Computed values

Task: estimate the PBEsol result for TiTaNbCo [F-43m] (on the lattice of TiTaMoCo).
Answer: density of states within about 0.2 eV of the Fermi energy 0.897 states/eV per atom, mean Fermi velocity ⟨vF⟩ 2.695 10⁵ m/s, G_Hill 81.82 GPa, isotropic Young's modulus in the Voigt–Reuss–Hill (VRH) scheme 217.7 GPa, elastic stiffness constant C11 358.7 GPa and elastic stiffness constant C12 140.9 GPa

Q: What does r2SCAN give for tetragonal intermetallic Nb5CrMn4 [P4/mmm]?
A: The density of states within about 0.2 eV of the Fermi energy is 0.418 states/eV per atom, the spin polarization near EF is -31.94 % and the largest atomic spin magnetic moment is 0.806 μ_B.

Q: What does PBEsol give for orthorhombic intermetallic Ir2AgRu4 [Imm2] (at 4 GPa)?
A: The density of states within about 0.2 eV of the Fermi energy is 0.945 states/eV per atom.

Q: What does MS-PBEl give for Ru3ZnSi2 [P4/mmm]?
A: The density of states within about 0.2 eV of the Fermi energy is 0.610 states/eV per atom.

Q: What does GAM give for cubic CaSiSe3 [Pm-3m]?
A: The density of states within about 0.2 eV of the Fermi energy is 0.481 states/eV per atom, the G_Hill is 22.62 GPa, the isotropic Young's modulus in the Voigt–Reuss–Hill (VRH) scheme is 59.05 GPa, the elastic stiffness constant C11 is 90.29 GPa, the elastic stiffness constant C12 is 30.59 GPa and the elastic stiffness constant C44 is 18.77 GPa.

Task: estimate the HSEsol result for tetragonal NiBiNO [P4/nmm] (at 6 GPa).
Answer: density of states within about 0.2 eV of the Fermi energy 0.117 states/eV per atom

Task: estimate the PBEsol result for trigonal Mg2Ti4CN [P-3m1].
Answer: density of states within about 0.2 eV of the Fermi energy 0.707 states/eV per atom

Q: What does PBEsol give for Ni2Al3 [I4/mmm] (+2.4% uniaxial strain along [100])?
A: The density of states within about 0.2 eV of the Fermi energy is 0.266 states/eV per atom, the total energy per atom referenced to zero strain is 1.470 meV/atom and the stress along the uniaxial loading direction (positive for tension) is 1.629 GPa.

Task: estimate the r2SCAN+SOC result for ScGa [Pnma] (on the lattice of ScSi).
Answer: density of states within about 0.2 eV of the Fermi energy 0.683 states/eV per atom

Q: What does r2SCAN give for tetragonal rubidium silver bromide (RbAgBr3) [I4/m] (+1% [100] uniaxial strain)?
A: The density of states within about 0.2 eV of the Fermi energy is 0.224 states/eV per atom.

Q: What does vdW-DF give for tetragonal Ti2PtNiCu2Al2 [P-4m2]?
A: The density of states within about 0.2 eV of the Fermi energy is 0.498 states/eV per atom.

Q: What does r2SCAN give for CsCl-type RhIn (+0.5% [111] uniaxial strain)?
A: The density of states within about 0.2 eV of the Fermi energy is 0.585 states/eV per atom, the mean Fermi velocity ⟨vF⟩ is 3.914 10⁵ m/s, the total energy per atom referenced to zero strain is 0.237 meV/atom and the stress along the uniaxial loading direction (positive for tension) is 1.036 GPa.

Q: What does optB86b-vdW give for hexagonal platinum zinc indium silicide (Pt2Zn4InSi) [P-6m2]?
A: The density of states within about 0.2 eV of the Fermi energy is 0.194 states/eV per atom.

Task: estimate the PBEsol result for orthorhombic cadmium zirconium sulfide (CdZr3S) [Cmcm].
Answer: density of states within about 0.2 eV of the Fermi energy 0.904 states/eV per atom, G_Hill 35.46 GPa, isotropic Young's modulus in the Voigt–Reuss–Hill (VRH) scheme 96.61 GPa, ν (Hill average) 0.362, isotropic aggregate VP 4.898 km/s and vt (polycrystal) 2.277 km/s

Q: What does HSE06 give for W2Co3PtNi2 [Pmm2] (+1.5% uniaxial strain along [001])?
A: The density of states within about 0.2 eV of the Fermi energy is 0.436 states/eV per atom, the total energy per atom referenced to zero strain is 1.653 meV/atom and the stress along the uniaxial loading direction (positive for tension) is 2.799 GPa.

Q: What does HSE06+D3(BJ) give for rhombohedral silver sulfide (Ag2S3) [R-3m] (at 5 GPa)?
A: The density of states within about 0.2 eV of the Fermi energy is 0.266 states/eV per atom.

Task: estimate the HSE06 result for tetragonal gadolinium scandium oxide (Gd2Sc2O) [P4/mmm] (at 8 GPa).
Answer: density of states within about 0.2 eV of the Fermi energy 0.502 states/eV per atom, spin polarization near EF 2.98 % and largest atomic spin magnetic moment 6.958 μ_B

Q: What does MS2 give for trigonal intermetallic BaYCu2Ga2 [P-3m1] (+2.4% [1-100] uniaxial strain)?
A: The density of states within about 0.2 eV of the Fermi energy is 0.664 states/eV per atom.

Task: estimate the WC result for tetragonal intermetallic Ir5Sn2 [P4/mmm].
Answer: density of states within about 0.2 eV of the Fermi energy 1.047 states/eV per atom

Task: estimate the PBEsol result for Al3Mo2Cu [P4/mmm] (on the lattice of Ti3Mo2Cu).
Answer: density of states within about 0.2 eV of the Fermi energy 0.885 states/eV per atom, elastic stiffness constant C33 107.5 GPa and elastic stiffness constant C44 80.84 GPa

Q: What does r2SCAN give for W [Pm-3n]?
A: The density of states within about 0.2 eV of the Fermi energy is 0.285 states/eV per atom.

Q: What does HSE06 give for rhombohedral intermetallic Ag2CuAl4 [R3m] (ε_biax = -1% in the (0001) plane) (remark: doubtful)?
A: The density of states within about 0.2 eV of the Fermi energy is 0.241 states/eV per atom.

Task: estimate the PBEsol result for orthorhombic MnNF [Pmn2_1] (at 2 GPa) (remark: doubtful: it relaxed to a cell whose proportions differ from the given one's by over 8%).
Answer: density of states within about 0.2 eV of the Fermi energy 0.530 states/eV per atom and largest atomic spin magnetic moment 1.656 μ_B

Q: What does WC give for Ga [Pa-3] (remark: doubtful)?
A: The density of states within about 0.2 eV of the Fermi energy is 0.370 states/eV per atom.